First-principles data

bare monoclinic HfO2(001), surface Hf atom (bonded to 6 O and H; 1.2 Å below the adsorbate-free surface's top heavy atom) beside intact adsorbed SiH4, coverage 0.95 per nm² by r2SCAN ΔSCF on r2SCAN+rVV10 geometries (remark: its lab check passed, but had no case like this; the surface is metastable, as it has a lower form; at best metastable, as a reacted form is lower; a bond of the surface opens; less sure for a transition metal in a compound) -> Hf 4f7/2 core-level shift with respect to the substrate line 0.08 eV, initial-state Hf 4f7/2 chemical shift referenced to the substrate signal -0.04 eV, Hf 4f7/2 XPS shift due to final-state effects, measured from the substrate's own peak 0.12 eV
amorphous Ga-Zn oxide (Ga:Zn = 1:2), O atom (bonded to 4 Zn; 2.93 Å from the defect) at interstitial H (charge -1; as H on metal; nearest metals Zn at 1.6 Å, Zn at 1.6 Å, Ga at 3.0 Å, Zn at 3.5 Å and Zn at 3.6 Å) by LAK on r2SCAN geometries (remark: such values missed their lab check; a learned potential made the glass; usually not the lowest form at this charge; includes a lasting rearrangement of the glass) -> nuclear quadrupole coupling constant C_Q of ¹⁷O -1.40 MHz
orthorhombic Sb2Se3 (Pnma), B on Se's site, on the 4c site with 5 Sb neighbours at a mean 3.00 Å by r2SCAN+rVV10 with HSE06 band edges -> minimum stable charge q_min -3 e
GeO2 in the amorphous state, reaction Ge-O + HBr → Ge-Br + H-O of one molecule with one Ge-O bond, transition state for attack on a representative 1.76 Å Ge–O bond, attacked Ge coordinated by 4 O, leaving O by 2 Ge at 116° to that bond by r2SCAN+rVV10 (remark: a learned potential made the glass; the highest of 2 saddles; the attacked bond doesn't fully break) -> r(Ge_attacked–O_leaving) 1.92 Å, distance between the attacked Ge and the Br of the molecule 2.92 Å, distance d(Br–H) between the molecule's Br and the H being transferred 2.28 Å, internuclear distance r from the migrating H to the leaving-group O 1.01 Å
complex of Y_Mo and a nearby H adatom in unsupported monolayer 2H-MoS2 by rev-vdW-DF2 (remark: an unsure charge correction; such values missed their lab check) -> (2−/−) thermodynamic transition level above the valence band edge 1.79 eV, (2−/−) thermodynamic transition level below the conduction band edge -0.07 eV, position of the -1/-2 defect transition level relative to E_vac -4.37 eV
the aqueous cleavage of the Si-Br bond of Si(SiH3)3-Br (a cluster model of silicon after a halogen's etch) by water, 2 further explicit waters, in pure water, associative path by ωB97M-V/C-PCM//B3LYP-D4 (remark: this method missed its lab check; rough, as its top isn't a saddle) -> free energy of activation ΔG_act (25 °C, max. rise from reactants or any prior minimum) 30.3 kJ/mol, common logarithm of the transition-state theory (TST) rate per bond per second in pure water at 25 °C 7.5
(Mg,W)-codoped HfO2 in the non-polar Pbcn phase, with Mg on 3.12% and W on 3.12% of cation sites, 0 GPa, Hf30MgWO64 quasirandom supercell, single configuration by r2SCAN+rVV10 -> cell volume divided by the number of cation sites 36.26 Å³
8-formula-unit SrTiO3 perovskite supercell with 6 Nd substituted for Sr and 6 Al for Ti, one quasi-random cell, stress-free, space group Amm2, pseudocubic axes a ≤ b ≤ c, single domain at 0 K and fixed strain by PBEsol (remark: the same calculation in r2SCAN+rVV10 missed its lab check; omits the quantum motion that keeps real SrTiO3 non-polar) -> minimum principal static relative permittivity 21.3, principal static dielectric constant ε2 (ε1 ≤ ε2 ≤ ε3) 33.1, static dielectric constant κ along the highest-permittivity principal axis 41.1
amorphous mixed oxide of indium, gallium and zinc in the atomic proportions 1:3:6, Ga atom (bonded to 4 O; 2.43 Å from the defect) at interstitial H (charge +1; as a hydroxyl; nearest metals Zn at 2.2 Å, Zn at 2.4 Å, Ga at 2.4 Å, In at 2.7 Å and Zn at 2.8 Å) by HSE06 on r2SCAN geometries (remark: such values missed their lab check; a learned potential made the glass) -> gallium-71 quadrupolar coupling C_Q 9.6 MHz
amorphous indium gallium oxide with an atomic In:Ga ratio of 3:1, O atom (bonded to 2 In and 1 Ga at 1.88 to 2.11 Å), quenched sample no. 6, free of defects by LAK on r2SCAN geometries (remark: such values missed their lab check; a learned potential made the glass) -> nuclear quadrupole coupling constant C_Q of ¹⁷O 3.92 MHz
silicon-I, pair made of an Au substitutional and vanadium in an interstitial position, charge -1, spin 3/2, about C3v symmetry, nucleus: Si with 4 Si at 2.32 to 2.36 Å, 4.81 Å from the atom with the most spin, mean of 3 alike by HSE06 (remark: sensitive to the k-mesh; the isotropic part lacks core polarization) -> smallest-magnitude principal value of the ²⁹Si hyperfine tensor -13.7 MHz, median-magnitude eigenvalue of A(²⁹Si) -14.0 MHz, largest-magnitude principal value of the ²⁹Si hyperfine tensor -15.5 MHz
initially clean β-Si3N4(10-10) with 4.5 N/nm² replaced by Br (3 Br per N), removal of one surface atom as SiBr4(g), 1.32 nm² surface cell by RPBE//r2SCAN+rVV10 (remark: not checked against measurements; a rebuilt layer, which a real surface needn't reach; an upper bound) -> energy required for removal at the least strongly held site found, any ligands being taken from the surface 1.28 eV
nickel monoaluminide (NiAl) (Pm-3m, no. 221), randomly distributed substitutional Ta on Al sites, 11.8 per 100 lattice sites, i.e. 24% of the Al sublattice, ferromagnetic initialization by PBEsol -> typical nearest-neighbour Ta–Ta separation 2.92 Å, typical shortest Ta–Al distance for each Ta atom 2.88 Å, typical shortest Ta–Ni distance for each Ta atom 2.51 Å, typical nearest-neighbour Al–Al separation 2.84 Å, typical shortest Al–Ni distance for each Al atom 2.47 Å, typical nearest-neighbour Ni–Ni separation 2.81 Å
cluster of 4 zinc atoms on an octahedrally coordinated (1T) SnS2 monolayer, putative global minimum, unreacted with the surface by rev-vdW-DF2 (remark: the same calculation in r2SCAN+rVV10 missed its lab check; the flat form isn't level) -> excess energy per atom relative to the bulk metal 0.45 eV, average binding energy per atom of the supported cluster, free-atom reference (positive = bound) 0.65 eV, fragmentation energy into adsorbed clusters of 2 and 2 atoms 0.13 eV
amorphous mixed oxide of indium, gallium and zinc in the atomic proportions 1:4:1, Ga atom (bonded to 4 O; 3.20 Å from the defect) at an O vacancy holding one H (charge +1; as H on metal; the missing O was bonded to 1 In and 2 Ga; nearest metals Ga at 2.1 Å, In at 2.5 Å, Ga at 2.6 Å, Ga at 3.2 Å and Ga at 3.4 Å) by r2SCAN (remark: such values missed their lab check; a learned potential made the glass) -> gallium-71 quadrupolar coupling C_Q -10.4 MHz, ηQ 0.87
gaseous SnH3(OMe), name: trihydrido(methoxo)tin by G0W0@ωB97X-D3(BJ)//ωB97X-D3(BJ) (remark: not checked against measurements) -> vertical ionization energy from occupied level 8 (counted from the HOMO, degenerate levels as one) 30.1 eV